{"compound": "CePaTe4", "space_group": "Imm2", "method": "r²SCAN+rVV10", "closest Pa–Te contact distance [angstrom]": 3.08, "nearest-neighbour spacing d(Te–Te) [angstrom]": 3.08, "closest Ce–Te contact distance [angstrom]": 3.17}
{"compound": "Cu2(SO4)3", "space_group": "C2/c", "method": "r²SCAN", "closest S–O contact distance [angstrom]": 1.42, "closest Cu–O contact distance [angstrom]": 1.85}
{"compound": "TaPtCu4", "space_group": "F-43m", "method": "r²SCAN", "nearest-neighbour spacing d(Cu–Cu) [angstrom]": 2.38, "closest Pt–Cu contact distance [angstrom]": 2.79, "closest Ta–Cu contact distance [angstrom]": 2.79}
{"compound": "Y3GaN2", "space_group": "P63/mmc", "method": "r²SCAN", "closest Y–N contact distance [angstrom]": 2.40, "closest Y–Ga contact distance [angstrom]": 3.12}